At the r2SCAN+rVV10 level, Nb₂Mo₂Se₅Te₃ (P3m1) shows a density of states within about 0.4 eV of the Fermi energy of 0.265 states/eV per atom, an electron spin polarization in an energy window around EF of -15.16 % and a largest atomic spin magnetic moment of 0.555 μ_B.

According to hybrid DFT (HSE06), Sn3Ge5 (I-42m) has a density of states within about 0.4 eV of the Fermi energy of 0.382 states/eV per atom and a largest normal-mode wavenumber at the simulation cell's Brillouin-zone center of 179.6 1/cm.

At the hybrid DFT (HSE06) level, NbWRu₆Si₄ (I4/mmm) (-1% uniaxial deformation along [001]) shows a density of states within about 0.4 eV of the Fermi energy of 0.346 states/eV per atom.

According to optPBE-vdW, TaNbAsSb (Imm2) has a density of states within about 0.4 eV of the Fermi energy of 0.360 states/eV per atom.

At the hybrid DFT (HSE06) level, SrCaAl₄Pt₂Pb₂ (Amm2) shows a density of states within about 0.4 eV of the Fermi energy of 0.289 states/eV per atom, a largest normal-mode wavenumber at the simulation cell's Brillouin-zone center of 344.0 1/cm and a mixing energy relative to SrAl₂PtPb and CaAl₂PtPb in the I4mm structure of 4.666 meV per atom.

At the DFT (LDA) level, AgS (C2/m) (remark: doubtful: it relaxed to a cell whose proportions differ from the given one's by over 8%) shows a density of states within about 0.4 eV of the Fermi energy of 0.458 states/eV per atom.

According to LDA+U, GdIr2Si2 (I4/mmm) (-2% biaxial strain in the (001) plane) has a density of states within about 0.4 eV of the Fermi energy of 0.351 states/eV per atom and a largest atomic spin magnetic moment of 6.939 μ_B.

According to DFT (r2SCAN), Ti₆Rh₂MnCo₃ (I4mm) has a density of states within about 0.4 eV of the Fermi energy of 0.645 states/eV per atom, an electron spin polarization in an energy window around EF of 44.44 % and a largest atomic spin magnetic moment of 1.461 μ_B.

At the DFT (LDA) level, Ta₄Pd₅Pt (Cmmm) shows a density of states within about 0.4 eV of the Fermi energy of 0.670 states/eV per atom.

According to DFT (LDA), IrRuO₄ (P-42₁m) (m/n superlattice, m = 2, n = 2) has a density of states within about 0.4 eV of the Fermi energy of 0.464 states/eV per atom.

At the mBEEF level, Al2Ga2N2AsSb (Pmm2) shows a density of states within about 0.4 eV of the Fermi energy of 0.142 states/eV per atom.

According to DFT (r2SCAN), YCuO3 (R-3c) has a density of states within about 0.4 eV of the Fermi energy of 0.252 states/eV per atom and a largest normal-mode wavenumber at the simulation cell's Brillouin-zone center of 629.1 1/cm.